According to optB88-vdW//rev-vdW-DF2, the reaction Ir(CH2CHCH2)3* → Ir(CH2CHCH2)2(CH2CHCH)* + H* on Ir(211) precovered with 7.7 NH per nm² (1.82 nm² cell) (remark: the same calculation in rev-vdW-DF2 missed its lab check on clean surfaces' barriers; the layer rearranges into a higher form than its reference, and a lower one may exist) has an activation energy from the adsorbed reactant of 0.36 eV, a transition-state energy referenced to the vapor-phase reactant of -1.37 eV and a transition-state destabilization relative to the clean surface, both energies referenced to the gas (positive = less stable) of 3.77 eV. At the RPBE//rev-vdW-DF2 level, CH$_{3}$CC* → CH$_{2}$CC* + H*, Al/Cu-terminated θ-CuAl$_{2}$(101) shows an activation energy from the adsorbed reactant of 1.29 eV.